Simulation summary

When a Zn atom (bonded to 4 O; 3.02 Å from the defect) at interstitial H (charge +1; as a hydroxyl; nearest metals Ga at 2.4 Å, In at 2.6 Å, In at 2.9 Å, Zn at 3.0 Å and Ga at 3.1 Å) in amorphous In-Ga-Zn oxide (In:Ga:Zn = 2:3:1) is calculated with r²SCAN (remark: not checked against measurements; a learned potential made the glass; includes a lasting rearrangement of the glass; without the cell's charged background, about 0.2 eV higher per unit of positive charge; with the core hole its sign may differ), the initial-state Zn 1s binding-energy shift (relative to its element's mean in the defect-free film) is -0.25 eV and the initial-state Zn 1s binding-energy shift (relative to the same atom without the defect) is -0.09 eV. We ran r²SCAN on a Zn atom (neighbours O at 1.82, 1.89 and 1.89 Å; nearest metal Zn at 2.71 Å; 2.44 Å from the defect) at an O vacancy (charge +2; the missing O was bonded to 4 Zn; nearest metals Zn at 2.1 Å, Zn at 2.3 Å, Zn at 2.3 Å, Zn at 2.4 Å and Zn at 2.9 Å) in amorphous Ga-Zn oxide (Ga:Zn = 1:5) (remark: not checked against measurements; a learned potential made the glass; without the cell's charged background, about 0.2 eV higher per unit of positive charge; with the core hole its sign may differ) and found that its initial-state Zn 1s binding-energy shift (relative to its element's mean in the defect-free film) is 0.89 eV and its initial-state Zn 1s binding-energy shift (relative to the same atom without the defect) is 1.14 eV.